Computed values

rhombohedral CaNi<sub>12</sub>P<sub>6</sub> (R-3m) by DFT-r2SCAN => formation energy from the elements -0.53 eV/atom
FrRb2F3 (Immm) by DFT-r2SCAN => formation energy from the elements -2.82 eV/atom
monoclinic BaOs(PO<sub>4</sub>)<sub>2</sub> (C2/m) by DFT-r2SCAN => formation energy from the elements -2.31 eV/atom
orthorhombic MnSnO<sub>4</sub> (Cmmm) by r2SCAN+U => formation energy from the elements -1.85 eV/atom
monoclinic Ba<sub>2</sub>ZnSn<sub>2</sub> (C2/m) by DFT-r2SCAN => formation energy from the elements -0.65 eV/atom
cubic Cs<sub>2</sub>SrPbCl<sub>6</sub> (Fm-3m) by r2SCAN+rVV10 => formation energy from the elements -2.24 eV/atom
Ti2FeCoSb2 (R3m) by DFT-r2SCAN => formation energy from the elements -0.48 eV/atom
orthorhombic LaNi<sub>2</sub>Zn<sub>10</sub> (Fmmm) by DFT-r2SCAN => formation energy from the elements -0.24 eV/atom
monoclinic Nb<sub>2</sub>WTe<sub>6</sub> (C2/m) by r2SCAN+rVV10 => formation energy from the elements -0.36 eV/atom
magnesium iron nickel carbide MgFeNi2C (#123) by DFT-r2SCAN => formation energy from the elements -0.03 eV/atom
cubic Ra<sub>2</sub>MnCmO<sub>6</sub> (Fm-3m) by r2SCAN+U => formation energy from the elements -2.73 eV/atom
hexagonal ZrNb<sub>4</sub>S<sub>8</sub> (P6<sub>3</sub>/mmc) by DFT-r2SCAN => formation energy from the elements -1.47 eV/atom
tetragonal TlBi<sub>2</sub>O<sub>4</sub>Br (P4/mmm) by DFT-r2SCAN => formation energy from the elements -1.14 eV/atom
hexagonal LiPrGe (P-62m) by DFT-r2SCAN => formation energy from the elements -0.77 eV/atom
orthorhombic Cs<sub>2</sub>LiHSe (Amm2) by r2SCAN+rVV10 => formation energy from the elements -0.92 eV/atom
BiSb2Se4 (Cmcm) by r2SCAN+rVV10 => formation energy from the elements -0.22 eV/atom